First-principles data

F-terminated m-HfO₂(1̄11) (18.3 F nm⁻²), top Hf atom (originally bonded to already come out onto the surface, 6.3 Å from its site, and has 6 F) carrying 3 NH2 (the surface has 3 F fewer), after surface restructuring, in a cell of 1.31 nm² / r2SCAN+rVV10 (remark: the surface has many rebuilt forms, and lower ones may exist; the surface is metastable, as it has a lower form) / Hf Bader charge: 2.70 e / overall QTAIM (Bader) charge of the ligands: -1.67 e / outward shift of the Hf atom: -0.69 Å / d_min(Hf–surface): 2.21 Å / number of remaining Hf–surface bonds: 1
an O vacancy in amorphous In-Ga-Zn oxide (In:Ga:Zn = 1:2:1), 171-atom sample no. 3 / HSE06 (relaxed in HSE06) (remark: a learned potential made the glass; not checked against measurements; the RPA puts such levels lower in energy; corrected for the glass's own relaxation) / trap depth below E_C of the (+2/0) level, with the energetically preferred site taken for each charge: 0.00 eV